First-principles data

Within r2SCAN+U shifted to the HSE06 gap, SnNbMoO6 [P42nm] is found to have an ordinary index no at 589 nm (E ⊥ c) of 2.48 and a refractive index for 589 nm light polarised parallel to the c-axis of 2.64.
RbScVCl6 [P-31c] was studied in r2SCAN+U+rVV10 shifted to the HSE06 gap, where its ordinary index no at 589 nm (E ⊥ c) equals 1.75 and its refractive index for 589 nm light polarised parallel to the c-axis equals 1.71.
Within r2SCAN+rVV10 shifted to the HSE06 gap, HoYNBr3 [C2/m] is found to have a n(589 nm) at 21° from the a axis of 2.10, a refractive index nb at 589 nm of 2.13 and a RI at 589 nm (53° from the c axis) of 2.17.
Within r2SCAN+rVV10 shifted to the HSE06 gap, Rb2LiCdBr5 [Cmc21] is found to have a RI at 589 nm (along a) of 1.80, a refractive index nb at 589 nm of 1.81 and a refractive index for 589 nm light polarised parallel to the c-axis of 1.78.
Within r2SCAN shifted to the HSE06 gap, KSb(SO4)2 [P21/c] is found to have a refractive index nb at 589 nm of 1.68, a RI at 589 nm (23° from the c axis) of 1.71 and a n(589 nm) at 24° from the a axis of 1.75.
Ba2Zn2ClF7 [P21/m] was studied in r2SCAN shifted to the HSE06 gap, where its refractive index n at 589 nm for polarisation normal to (100) equals 1.59, its refractive index nb at 589 nm equals 1.60 and its refractive index for 589 nm light polarised parallel to the c-axis equals 1.63.
TlCrGe2Cl8 [P-3] was studied in r2SCAN+U+rVV10 shifted to the HSE06 gap, where its ordinary index no at 589 nm (E ⊥ c) equals 2.15 and its refractive index for 589 nm light polarised parallel to the c-axis equals 2.13.
Within r2SCAN+rVV10 shifted to the HSE06 gap, Ca2IBr3 [P-3m1] is found to have an ordinary index no at 589 nm (E ⊥ c) of 1.85 and a refractive index for 589 nm light polarised parallel to the c-axis of 1.82.